Simulation summary

| Formula | Space group | System | Functional | Result | experimental value |
|---|---|---|---|---|---|
| Zn15In | P-6m2 | Sn substituting for Zn (site 3 of 5), 1 in 45 | r2SCAN+SOC | electronic density of states near the Fermi level (within about 0.4 eV) 0.208 states/eV per atom | - |
| Ti$_{2}$IrPtCu$_{2}$Al$_{2}$ | #115 | - | r2SCAN+rVV10 | electronic density of states near the Fermi level (within about 0.4 eV) 0.499 states/eV per atom | - |
| Sc2FeZnB (scandium iron zinc boride) | C2/m | - | GAM | electronic density of states near the Fermi level (within about 0.4 eV) 0.863 states/eV per atom; near-E$_{F}$ spin polarization -34.92 %; largest local spin magnetic moment μ$_{spin}$ 1.769 μ_B | - |
| YGa$_{2}$Sb | #123 | - | DFT-r2SCAN | electronic density of states near the Fermi level (within about 0.4 eV) 0.340 states/eV per atom | - |
| Ca$_{2}$Pt$_{4}$ZnSi$_{3}$ | #115 | neutral Pt-site vacancy (V$_{Pt}$) (site 1 of 3), 40-site supercell | DFT-HSE06 | electronic density of states near the Fermi level (within about 0.4 eV) 0.401 states/eV per atom | - |
| YSc$_{2}$Rh$_{3}$ | #123 | substitutional Au impurity at the Rh site (Au$_{Rh}$) (13-fold site), sublattice concentration 1/12 | DFT-HSE06 | electronic density of states near the Fermi level (within about 0.4 eV) 0.339 states/eV per atom | - |
| TiCo6Al5 | Cmmm | neutral Al vacancy (site 2 of 3), 36-atom cell | DFT-PBEsol | electronic density of states near the Fermi level (within about 0.4 eV) 0.489 states/eV per atom | - |
| Ca2PtCuAl4 | Pm | - | DFT-r2SCAN | electronic density of states near the Fermi level (within about 0.4 eV) 0.363 states/eV per atom | - |
| TaNb$_{2}$Rh$_{3}$ | #123 | substitutional Hf impurity at the Ta site (Hf$_{Ta}$), sublattice concentration 1/4 | OFR2 | electronic density of states near the Fermi level (within about 0.4 eV) 0.834 states/eV per atom | - |
| CoNi6Sb | P4/mmm | neutral Ni-on-Co antisite, 32-atom cell | DFT-PBEsol | electronic density of states near the Fermi level (within about 0.4 eV) 1.210 states/eV per atom; near-E$_{F}$ spin polarization -52.28 %; total spin moment m$_{s}$ of the cell 15.1 μ_B; largest local spin magnetic moment μ$_{spin}$ 1.915 μ_B | - |
| In3Se4 | R-3m | Mg substituting for In (3-fold site), 1 in 12 | rVV10 | electronic density of states near the Fermi level (within about 0.4 eV) 0.161 states/eV per atom | - |
| Rh$_{3}$S$_{8}$ | #148 | - | DFT (LDA) | electronic density of states near the Fermi level (within about 0.4 eV) 0.345 states/eV per atom | - |
| BaLaTe2 | P63/mmc | neutral Te vacancy, 32-atom cell | DFT-HSE06 | electronic density of states near the Fermi level (within about 0.4 eV) 0.440 states/eV per atom | - |
| Zr$_{3}$Ir$_{2}$NiZn$_{2}$Ga | #8 | - | vdW-DF3-opt1 | electronic density of states near the Fermi level (within about 0.4 eV) 0.645 states/eV per atom | - |
| Ca$_{2}$PdAl$_{3}$ | #166 | substitutional Ga impurity at the Al site (Ga$_{Al}$), sublattice concentration 1/12 | DFT-HSE06 | electronic density of states near the Fermi level (within about 0.4 eV) 0.393 states/eV per atom | - |
| Nb9Pd25Au2 | C2 | far pair | DFT-PBEsol | electronic density of states near the Fermi level (within about 0.4 eV) 0.512 states/eV per atom | - |
| ZrPtAl | P-62c | Ir substituting for Pt (next to 6 Al and 3 Zr), 1 in 12 | mBEEF | electronic density of states near the Fermi level (within about 0.4 eV) 0.491 states/eV per atom | - |
| TaFe$_{4}$Au | #216 | - | DFT-PBEsol | electronic density of states near the Fermi level (within about 0.4 eV) 0.796 states/eV per atom; near-E$_{F}$ spin polarization -16.98 %; largest local spin magnetic moment μ$_{spin}$ 1.666 μ_B | - |
| Sr$_{2}$PtZn$_{7}$ | #115 | neutral Pt antisite on the Zn site (Pt$_{Zn}$) (site 1 of 5), 30-site supercell | DFT-PBEsol | electronic density of states near the Fermi level (within about 0.4 eV) 0.445 states/eV per atom | - |
| Fe3Al | Fm-3m | - | HSE12s | electronic density of states near the Fermi level (within about 0.4 eV) 0.358 states/eV per atom; near-E$_{F}$ spin polarization -42.75 %; largest local spin magnetic moment μ$_{spin}$ 3.311 μ_B | ordered moment 2.2 μB (for Fe, Fe site with eight Fe neighbours) |
| phi-AgIn2 | I4/mcm | Pd substituting for In, 1 in 16 | DFT-r2SCAN | electronic density of states near the Fermi level (within about 0.4 eV) 0.369 states/eV per atom | - |
| SrCu3Ge2 | C2/m | - | r2SCAN+D3(BJ)+SOC | electronic density of states near the Fermi level (within about 0.4 eV) 0.384 states/eV per atom | - |
| Ba$_{2}$MgAl$_{3}$Ge$_{4}$ | #115 | neutral Al-site vacancy (V$_{Al}$) (4-fold site), 30-site supercell | DFT-HSE06 | electronic density of states near the Fermi level (within about 0.4 eV) 0.151 states/eV per atom | - |
| Sn3Ge4C | P3m1 | neutral Sn vacancy (site 1 of 3), 32-atom cell | optB88-vdW | electronic density of states near the Fermi level (within about 0.4 eV) 0.229 states/eV per atom | - |
| Ti4Ni3 | R-3 | W substituting for Ti (site 1 of 3), 1 in 16 | DFT-PBEsol | electronic density of states near the Fermi level (within about 0.4 eV) 1.248 states/eV per atom | - |
| Pd$_{13}$Cu$_{3}$ | #38 | substitutional Pt impurity at the Pd site (Pt$_{Pd}$) (site 3 of 7), sublattice concentration 1/26 | DFT-PBEsol | electronic density of states near the Fermi level (within about 0.4 eV) 1.415 states/eV per atom | - |
| C14 MgIr$_{2}$ | - | neutral Ir-site vacancy (V$_{Ir}$) (12-fold site), 36-site supercell | DFT-r2SCAN | electronic density of states near the Fermi level (within about 0.4 eV) 0.658 states/eV per atom | - |
| Fe$_{6}$PtPdNi$_{4}$ | #99 | substitutional Cu impurity at the Ni site (Cu$_{Ni}$) (site 3 of 4), 25% Cu substitution | HSEsol | electronic density of states near the Fermi level (within about 0.4 eV) 0.439 states/eV per atom; near-E$_{F}$ spin polarization -52.27 %; total spin moment m$_{s}$ of the cell 21.53 μ_B; largest local spin magnetic moment μ$_{spin}$ 3.312 μ_B | - |
| Hf$_{2}$GaAs$_{3}$ | #115 | substitutional Al impurity at the Ga site (Al$_{Ga}$), sublattice concentration 1/8 | DFT-HSE06 | electronic density of states near the Fermi level (within about 0.4 eV) 0.278 states/eV per atom | - |
| VFeMnGeN | #69 | - | v2-sregTM | electronic density of states near the Fermi level (within about 0.4 eV) 0.847 states/eV per atom; near-E$_{F}$ spin polarization -17.15 %; largest local spin magnetic moment μ$_{spin}$ 2.516 μ_B | - |
| Ta$_{2}$Se | #129 | - | rVV10 | electronic density of states near the Fermi level (within about 0.4 eV) 0.634 states/eV per atom | - |
| FeIr$_{4}$ZnGa$_{2}$ | #123 | neutral Ir antisite on the Ga site (Ir$_{Ga}$) (site 1 of 2), 32-site supercell | DFT-r2SCAN | electronic density of states near the Fermi level (within about 0.4 eV) 0.316 states/eV per atom; near-E$_{F}$ spin polarization 13.49 %; total spin moment m$_{s}$ of the cell 16.54 μ_B; largest local spin magnetic moment μ$_{spin}$ 3.439 μ_B | - |